r2SCAN+U gives SrCr10O15 (Cmce) an average QTAIM charge of Sr of 1.70 e, an average QTAIM charge of Cr of 1.77 e and an average QTAIM charge of O of -1.29 e.